According to TASK, a V_O complex with 2 N replacing 2 neighboring O, near the a-HfO2/a-In2O3 interface (1.3 angstroms inside the In2O3 (amorphous) from interface 1) (remark: one site in one model; a metastable level in HSE06; the glass itself may hold the carrier; the same calculation in HSE06 missed its lab check) has a (+1/0) charge transition level above the VBM of amorphous In2O3 of 0.81 eV.